With r²SCAN50, we obtain for Ba$_2$SiSeS$_4$ (Cm) (remark: doubtful: it includes the strain energy of another functional's geometry) an energy of mixing from Ba2SiSe5 and Ba2SiS5 in the Cm structure of 12.12 meV/atom.